Computed values

Crystal  Space group  Case  Functional  Remark  Result  experiment
ZnIn2SnO6  R3  -  HSE06 with spin-orbit coupling where it matters, at 300 K  -  density-of-states mass of the electrons in HSE06 0.22 mₑ  -
Zn4V2O9  P21  Rh on V's site  the study of a defect (r2SCAN, against HSE06's band edges)  -  defect's formation energy in mid-gap, under the growth that favours it 2.25 eV  -
ScFeSi  Pnma  -  r2SCAN+rVV10  -  magnetic moment 0.00 μB per atom  -
HfZr2N3  P-3m1  -  r2SCAN  -  density 9.36 g/cm³; energy above competing phases 40 meV/atom; cohesive energy 7.28 eV/atom; states at Fermi level 0.32 per eV per atom  -
Hf3Ni4Ge4  Immm  (011) surface plane, NSP calculation  r2SCAN  -  surface energy 1.93 J/m²  -
Ba3CrO6  Cmc21  carriers: electrons  HSE06  -  least vertical distance from the electrons' band to the next, near its edge, in HSE06, up to 5 eV 0.00 eV  -
Pt3Ag2  R-3m  -  r2SCAN  -  formation energy -0.01 eV per atom  -
InAl2N3  Cmc21  (100) surface plane  r2SCAN  -  surface energy 1.94 J/m²  -
TmHfN2  P4/mmm  -  r2SCAN  -  shear modulus 176 GPa; Young's modulus 423 GPa  -
Ni8Zn  P-1  -  r2SCAN+rVV10  -  shear modulus 100 GPa; Young's modulus 258 GPa  -
Mg3RhSn  Cmcm  (170) surface  PBEsol  -  surface energy 1.05 J/m²  -
Sc3AsS2  Immm  -  r2SCAN  -  density 4.07 g/cm³; energy above competing phases 7 meV/atom; cohesive energy 5.43 eV/atom; states at Fermi level 0.46 per eV per atom  -
Na2ZnGeO4  Pc  -  py-sc-fermi, on r2SCAN's energies with HSE06's band edges  for the dopant alone  log10 of the free electrons per cm³ at 300 K 5.2; Fermi level at 300 K, below the conduction-band bottom 0.81 eV  -
AlSb  -  -  the study of doping limits (r2SCAN, against HSE06's band edges)  -  n-type doping limit below the conduction-band bottom -0.04 eV; p-type doping limit above the valence-band top -0.58 eV  -
Zr5RuSb3  P63/mcm  (11-20) surface plane  PBEsol  -  surface energy 1.33 J/m²  -
Ag16Cu8TcP7Se32  P1  -  HSE06  -  computed band gap 1.29 eV  -
Rb2TiTeO6  Fm-3m  -  r2SCAN  -  formation energy -1.98 eV per atom  -
CsPd2In9  P6/mmm  -  r2SCAN+rVV10  -  share of the equilibrium shape on {0001} 8.9 %  -
Hf3InN  Cmcm  (010) surface plane  PBEsol  -  work function 4.74 eV  -
ScIn31Te32S16  Cm  -  HSEsol  -  formation energy -0.49 eV per atom  -
Ti7O13  P-1  -  r2SCAN  -  formation energy -3.29 eV per atom  formation enthalpy = -6178 kJ/mol (298 K)
CuCdGaS3  Cm  -  r2SCAN+rVV10  -  volume 20.4 Å³ per atom  -
Ta4Tc  R-3m  -  r2SCAN  -  shear modulus 68 GPa; Young's modulus 186 GPa  -
Y17InIr6O36  P1  -  r2SCANh  -  magnetic moment 0.00 μB per atom  -